DFT results

[r2SCAN+rVV10] NH2/NH-terminated amorphous Si3N4 (4.3 NH2/nm², 4.3 NH/nm²), reaction [C5H9O2]* + Ru(tmm)(CO)3 → [C5H9O2]Ru(tmm)(CO)2* + CO (Ru(tmm)(CO)3 = tricarbonyl(trimethylenemethane)ruthenium) at a full inhibitor layer of pivalic acid (bound by tBuCOOH + NH2* → C5H9O2* + NH3; 3.4 per nm²), less one molecule per cell,, 1.16 nm² periodic slab model (remark: one patch of a glass that a learned potential made; the slab has a lower form): reacting Ru-O distance at the transition state = 2.70 angstrom, reacting Ru-C distance at the transition state = 2.90 angstrom
[r2SCAN+rVV10] amorphous SiO2 with 4.1 OH per 100 Å² of surface, reaction Ru(tmm)(CO)3 → Ru(tmm)(CO)2* + CO (Ru(tmm)(CO)3 = tricarbonyl(trimethylenemethane)ruthenium) at a full inhibitor layer of HCOOH (bound by HCOOH + OH* → CHO2* + H2O; 4.1 per nm²), 1.45 nm² periodic slab model (remark: an unconfirmed saddle; one patch of a glass that a learned potential made; the slab has a lower form): reacting Ru-O distance at the transition state = 2.82 angstrom, reacting Ru-C distance at the transition state = 2.94 angstrom